## CrNbTe5 (space group P2_1/m, No. 11), (010) surface plane, 7.6 Å slab
DFT-HSE06 results
remark: doubtful: it includes the strain energy of another functional's geometry
surface energy: 0.63 J/m2